At the rev-vdW-DF2//r2SCAN+rVV10 level, the reaction HCl(g) → HCl(surface, split or whole) on rearranged form of α-cristobalite SiO2(101) with NH2, after adsorbing 2.5 HCl per nm² (1.63 nm² cell) (remark: not checked against measurements; the surface is metastable, as it has a lower form) shows a mean reaction energy between zero coverage and this coverage of -0.94 eV and a mean energy change of the reaction on going from 1.2 nm⁻² to this coverage of -1.03 eV. At the HSE06//r2SCAN+rVV10 level, the reaction NH2(surface) + HBr(g) → Br(surface) + NH3(g) on GaN(0001), with NH2 on three in four of the top Ga atoms and NH3 on the rest, after replacing 5.7 NH2 per nm² by Br (1.05 nm² cell) (remark: not checked against measurements; a rebuilt layer, which a real surface needn't reach; the polar slab has an unscreened field) shows a mean reaction energy between zero coverage and this coverage of -0.97 eV and a mean energy change of the reaction on going from 2.9 nm⁻² to this coverage of -0.74 eV.